Simulation summary

formula; symmetry; system; method; remark; highest zone-center phonon frequency [cm⁻¹]
aluminum monoselenide; -; isolated sheet, in-plane strain: +1%, biaxial; rev-vdW-DF2; without LO-TO splitting; 450
RuCu2Al3; No. 164; -; PBEsol; without LO-TO splitting; 331
ScInS2; No. 164; -; PBEsol; without LO-TO splitting; 314
LaSr3Pd; No. 107; -; PBEsol; without LO-TO splitting; 150
TaNb3As2Sb2; No. 8; -; PET-MAD-S 1.6 (machine-learned potential); without LO-TO splitting; 266
Ni2Au; No. 164; -; PET-OMat-S (machine-learned potential); without LO-TO splitting; 254
Mg4In3Ge; No. 123; -; PET-OMat-S (machine-learned potential); without LO-TO splitting; 190
Ti4Si2SnPb; No. 10; -; PBEsol; without LO-TO splitting; 440
Be4CdTe5; I-4m2; -; PET-OMat-S+D3(BJ) (machine-learned potential); without LO-TO splitting; 528
Au2Bi3; No. 194; -; HSE06; without LO-TO splitting; 117
BaYCuTe2Se; No. 36; -; PET-OMat-S (machine-learned potential); without LO-TO splitting; 178
MnCo2Ni; No. 119; -; PBEsol; without LO-TO splitting; 298
Zn2MoO5; No. 5; -; CHGNet 0.3.0 (machine-learned potential); without LO-TO splitting; 720
Co2O3; Ia-3; -; r2SCAN; without LO-TO splitting; 725
TiNb15; No. 221; -; PET-OMAD-S (machine-learned potential); without LO-TO splitting; 219
U2Rh2Ga; No. 127; -; PBEsol; without LO-TO splitting; 178